fluorinated bixbyite In2O3(111), with 3.4 F per nm², reaction In* + 3 F* + N2H4(g) → In vacancy + InF3(N2H4)(g) at a top In atom (originally bonded to 3 O and 3 F), 1.78 nm² cell by rev-vdW-DF2//r2SCAN+rVV10 (remark: not checked against measurements) → overall ΔE per removed atom 4.09 eV
CoAl in Pm-3m, No. 221, under [100] uniaxial compressive stress by r²SCAN (remark: run without spin, though a magnetic state lies lower at the highest stress) → minimum phonon frequency over q-points commensurate with a small supercell at a compressive strain of 4% (excluding acoustic modes at Γ, imaginary given as negative) 5.74 THz, minimum phonon frequency over q-points commensurate with a small supercell at a compressive strain of 6% (excluding acoustic modes at Γ, imaginary given as negative) 5.47 THz
amorphous Ga-Zn-O with Ga:Zn = 2:1, O atom (neighbours Ga at 1.90 Å (which has 4 O), Ga at 1.90 Å (4 O), Ga at 2.01 Å (5 O), Zn at 2.22 Å (5 O); 2.72 Å from the defect) at an O vacancy (charge +2; the missing O was bonded to 2 Ga and 1 Zn; nearest metals Zn at 2.4 Å, Ga at 2.5 Å, Ga at 2.8 Å, Ga at 2.9 Å and Zn at 3.3 Å), smeared by 1 eV, energy axis anchored to the peak position measured for ZnO by r2SCAN with half a core hole (remark: not checked against measurements; a learned potential made the glass) → O K-edge XANES peak height (absolute cross section, peak 1 of 3) 1.11 Mb, X-ray absorption cross-section σ at the 2nd of 3 O K-edge peaks 1.00 Mb, σ_peak (O K-edge XAS, peak 3 of 3) 1.15 Mb
Ag diffusion along the coincidence interface of Cu(111) with C-terminated 3C-SiC(-1-1-1), 13:9 lattice match, 13.9° rotation, strains of -1.4% and -1.4% in SiC by r²SCAN (remark: this method missed its lab check; an idealized interface) → energy penalty for substitutional occupancy by Ag relative to its most stable state there 0.00 eV, relative energy of the substitutional Ag–vacancy pair on Cu sites, referenced to the most stable Ag state there 0.42 eV
polar orthorhombic Hf0.5Zr0.5O2 (space group 29) with a cation-site Ti fraction of 12.5%, in-plane lattice fixed to the polar phase's (001) plane at -2% biaxial strain, most stable orientation of this phase, one Hf14Zr14Ti4O64 special quasirandom structure by r2SCAN+rVV10 (remark: not checked against measurements) → shortest pseudocubic lattice parameter 4.896 Å, intermediate axis length of the pseudocubic unit cell 5.131 Å, longest cell edge in the pseudocubic setting 5.254 Å
(Zn, Si) co-doped layered hexagonal AlN with 16.7% Zn and 16.7% Si on the cation sites, layers held flat, lattice-matched in plane to wurtzite (0001), biaxially strained by -1%, one SQS supercell (Al32Zn8Si8N48) by r2SCAN+rVV10 (remark: not checked against measurements) → cell parameter a 3.067 Å, lattice constant c 4.765 Å
O vacancy with added H and OH near the interface of SiO2 on Si(001) (model 2), at a depth of 0.8 Å in the Si from interface 1 by r²SCAN (remark: one site in one model; this method missed its lab check) → Si–H separation at charge state 0 1.464 Å, harmonic Si-H stretch wavenumber, charge state 0 2364 cm^-1, Si-H stretching-mode wavenumber including anharmonicity, charge state 0 2315 cm^-1, harmonic ω(Si-D) at charge state 0 1701 cm^-1, anharmonic Si–D stretching-mode wavenumber (q = 0) 1675 cm^-1
clean Si(001)-(2×1) surface, band of the symmetric Sn-H stretch of SnH3 bonded to Ge (one mode per cell) at the reacting site after the step SnH4(g) → SnH3* + H* (at neighbouring atoms of two dimers in one row (bare Ge and bare Ge)), simulation cell of 2.4 nm² by r2SCAN+rVV10 (remark: the product may have lower forms) → ω_harm 1903 cm^-1, anharmonic frequency (Morse estimate) 1838 cm^-1, vibrational wavenumber in the harmonic approximation with hydrogen exchanged for deuterium 1349 cm^-1
monolayer MoS2 capped with amorphous SiO2, Mo atom (bonded to 5 S at 2.36 to 2.37 Å; 2.4 Å from the defect's centre; 2.9 Å into the monolayer MoS2 from the other interface) at an S vacancy (charge +1; spin moment 1 μB; 1.5 Å into the monolayer MoS2 from the interface) in a stack by r2SCAN ΔSCF on HSE06+D3(BJ) geometries (remark: atoms' shifts narrowly missed their lab check; one small model of the interface; the mean of any spin-split line; includes a wider rearrangement of the stack; atoms move off their sites; includes a move of the unpaired electrons, which photoemission may not show) → Mo 3d binding-energy shift relative to the defect-free monolayer MoS2 mean line 0.28 eV
step in which adsorbed CH2C(O)CHC(O)O and adsorbed O react to give adsorbed CHC(O)CHC(O)O and adsorbed OH on Rh(100) by r2SCAN+rVV10//rev-vdW-DF2 (remark: not checked against measurements) → reaction energy with each species adsorbed separately 0.29 eV
formation of [Sn(C2H4NO2)2(OH)2] from [Sn(C2H4NO2)(OH)3(H2O)] and C2H5NO2 in aqueous solution with release of 2 H2O, ligand, in any protonation state: glycinate by ωB97M-V/SMD//B3LYP-D4 with no outer waters (remark: not checked against measurements, and ωB97M-V/SMD's mean absolute error on binding constants is 9.3 log units) → logarithm of the equilibrium constant (log_10 K) at 25 °C 6.9, standard Gibbs energy of reaction (Δ_rG°) at 25 °C -39.3 kJ/mol
reaction Ni(CH2CHCH2)(Cp)* → Ni(Cp)* + CH2CHCH2* on Ni/Si-terminated NiSi(111) precovered with 3.5 CH3 per nm², A = 1.16 nm² by RPBE//rev-vdW-DF2 (remark: the layer rearranges into a higher form than its reference, and a lower one may exist; DFT didn't follow the whole path) → E_TS relative to the gas-phase reactant 1.12 eV